{"formula": "the reaction Al(CH3)3* → Al(CH3)2* + CH3* on Ru(10-15) precovered with 1.8 acac per nm²", "case": "1.69 nm² cell, acac: acetylacetonate", "xc": "harmonic transition-state theory on optB88-vdW//rev-vdW-DF2", "remark": "the same calculation in rev-vdW-DF2 missed its lab check on clean surfaces' barriers; may be too fast, as any rise to the separated fragments isn't counted", "log10 k_fwd (s⁻¹) at 200 °C": 12.6, "log10 k_fwd (s⁻¹) at 300 °C": 12.6, "log10 k_fwd (s⁻¹) at 400 °C": 12.6, "log10 of the probability of reaction per impinging gas molecule at 300 °C, provided the layer does not block it": 0.0}
{"formula": "the reaction Al(N(CH3)2)* → Al* + N(CH3)2* on Al/Cu-terminated η2-CuAl(001) (axes b < c < a)", "xc": "harmonic transition-state theory on r2SCAN+rVV10//rev-vdW-DF2", "remark": "the same calculation in rev-vdW-DF2 missed its lab check on barriers", "log10 k_fwd (s⁻¹) at 200 °C": 1.6, "log10 k_fwd (s⁻¹) at 300 °C": 3.8, "log10 k_fwd (s⁻¹) at 400 °C": 5.4, "log10 of the site-normalized backward rate constant in s⁻¹ at unit coverages, 300 °C": 7.9}
{"formula": "CHCHCCH(O)CH₂CH₂CC* + O* → CHCHCCH(O)CH₂CHCC* + OH* on Rh(100)", "xc": "harmonic transition-state theory on optB88-vdW//rev-vdW-DF2", "remark": "the same calculation in rev-vdW-DF2 missed its lab check on barriers", "log10 of the forward reaction rate per site in s⁻¹ at unit coverages and 200 °C": 0.7, "log10 of the forward reaction rate per site in s⁻¹ at unit coverages and 300 °C": 2.8, "log10 of the forward reaction rate per site in s⁻¹ at unit coverages and 400 °C": 4.3, "log10 of the site-normalized backward rate constant in s⁻¹ at unit coverages, 300 °C": 7.7}
{"formula": "CH₃OH* → CH₃* + OH* on the Si-terminated HfSi(210) surface (b < c < a)", "xc": "harmonic transition-state theory on r2SCAN+rVV10//rev-vdW-DF2", "remark": "the same calculation in rev-vdW-DF2 missed its lab check on barriers", "log10 k_fwd (s⁻¹) at 200 °C": 1.2, "log10 k_fwd (s⁻¹) at 300 °C": 3.5, "log10 k_fwd (s⁻¹) at 400 °C": 5.2, "log10 of the site-normalized backward rate constant in s⁻¹ at unit coverages, 300 °C": -4.7, "log10 of the reactive sticking probability at 300 °C": -1.9}
{"formula": "dissociation of adsorbed CN into C* and N* on Ir(100)", "xc": "harmonic transition-state theory on r2SCAN+rVV10//rev-vdW-DF2", "remark": "the same calculation in rev-vdW-DF2 missed its lab check on barriers", "log10 k_fwd (s⁻¹) at 200 °C": -4.0, "log10 k_fwd (s⁻¹) at 300 °C": -1.0, "log10 k_fwd (s⁻¹) at 400 °C": 1.1, "log10 of the site-normalized backward rate constant in s⁻¹ at unit coverages, 300 °C": -2.4}
{"formula": "reaction Al(hfac)Cl2* → AlCl2* + hfac* on Al/Cu-terminated θ-CuAl2(101)", "case": "hfac: hexafluoroacetylacetonate", "xc": "harmonic transition-state theory on RPBE//rev-vdW-DF2", "remark": "the surface itself rearranges; DFT didn't follow the whole path; the reactant is unbound in this method, so this means little", "log10 k_fwd (s⁻¹) at 200 °C": 2.4, "log10 k_fwd (s⁻¹) at 300 °C": 4.3, "log10 k_fwd (s⁻¹) at 400 °C": 5.6}
{"formula": "reaction Ni(CH2CHCH2)(Cp)* → Ni(CH2CHCH2)* + (Cp)* on Ni-terminated δ-Ni2Si(100) (axes b < a < c) precovered with 5.7 CH3 per nm²", "case": "periodic surface cell of 1.05 square nanometres", "xc": "harmonic transition-state theory on RPBE//rev-vdW-DF2", "remark": "the layer rearranges into a higher form than its reference, and a lower one may exist; no saddle, and the path may rise further; may be too fast, as any rise to the separated fragments isn't counted; the reactant is unbound in this method, so this means little", "log10 k_fwd (s⁻¹) at 200 °C": 0.4, "log10 k_fwd (s⁻¹) at 300 °C": 2.5, "log10 k_fwd (s⁻¹) at 400 °C": 4.0}
{"formula": "reaction Ni(dmap)2* → Ni(CH3N(CH3)CH2C(CH3)O)(dmap)* + H* on Al/Ni-terminated NiAl(110) precovered with 7.3 CH3 per nm²", "case": "1.64 nm² cell, dmap: 1-dimethylamino-2-propoxide", "xc": "harmonic transition-state theory on rev-vdW-DF2", "remark": "this method missed its lab check on clean surfaces' barriers; may be too fast, as any rise to the separated fragments isn't counted", "log10 k_fwd (s⁻¹) at 200 °C": 0.2, "log10 k_fwd (s⁻¹) at 300 °C": 2.4, "log10 k_fwd (s⁻¹) at 400 °C": 4.1, "log10 of the probability of reaction per impinging gas molecule at 300 °C, provided the layer does not block it": -9.2}
{"formula": "reaction Ni(acac)2* + H* → Ni(acac)* + Hacac* on Ni/Si-terminated NiSi(111) precovered with 2.6 H per nm²", "case": "1.54 nm² cell, Hacac: acetylacetone (enol), acac: acetylacetonate", "xc": "harmonic transition-state theory on rev-vdW-DF2", "remark": "this method missed its lab check on clean surfaces' barriers; the layer rearranges into a higher form than its reference, and a lower one may exist; the barrier may be far too high, as the path may not begin at the reactant's lowest pose; only an estimate, as no saddle converged; may be too fast, as any rise to the separated fragments isn't counted", "log10 of the forward reaction rate per site in s⁻¹ at unit coverages and 200 °C": -5.1, "log10 of the forward reaction rate per site in s⁻¹ at unit coverages and 300 °C": -2.1, "log10 of the forward reaction rate per site in s⁻¹ at unit coverages and 400 °C": -0.1}
{"formula": "the reaction SiCl2* → SiCl* + Cl* on Si-terminated Mo3Si(110) precovered with 11.8 O per nm²", "case": "1.35 nm² cell", "xc": "harmonic transition-state theory on optB88-vdW//rev-vdW-DF2", "remark": "the same calculation in rev-vdW-DF2 missed its lab check on clean surfaces' barriers; the surface itself rearranges; the layer rearranges into a higher form than its reference, and a lower one may exist; the layer has a lower arrangement that the search missed; the saddle has no imaginary mode on a rigid slab", "log10 k_fwd (s⁻¹) at 200 °C": 7.3, "log10 k_fwd (s⁻¹) at 300 °C": 8.2, "log10 k_fwd (s⁻¹) at 400 °C": 8.8}
{"formula": "reaction HfH(cyclo[CCHCHCHCH])Cl* → HfH(cyclo[CCHCHCHCH])* + Cl* on Hf/N-terminated HfN(100)", "xc": "harmonic transition-state theory on optB88-vdW//rev-vdW-DF2", "remark": "the same calculation in rev-vdW-DF2 missed its lab check on barriers", "log10 k_fwd (s⁻¹) at 200 °C": 2.1, "log10 k_fwd (s⁻¹) at 300 °C": 4.0, "log10 k_fwd (s⁻¹) at 400 °C": 5.3, "log10 of the site-normalized backward rate constant in s⁻¹ at unit coverages, 300 °C": 8.8}
{"formula": "the reaction Ru(Me-amd)2(CO)2* → Ru(CH3NC(CH3)NCH2)(Me-amd)(CO)2* + H* on Al-terminated RuAl(100) precovered with 22.3 Ru per nm²", "case": "1.61 nm² cell, Me-amd: N,N'-dimethylacetamidinate", "xc": "harmonic transition-state theory on r2SCAN+rVV10//rev-vdW-DF2", "remark": "the same calculation in rev-vdW-DF2 missed its lab check on clean surfaces' barriers; may include the slab's own magnetism; an adsorbed state may be short-lived; the search may have missed a lower arrangement of the layer; may be too fast, as any rise to the separated fragments isn't counted", "log10 k_fwd (s⁻¹) at 200 °C": 9.1, "log10 k_fwd (s⁻¹) at 300 °C": 9.8, "log10 k_fwd (s⁻¹) at 400 °C": 10.4}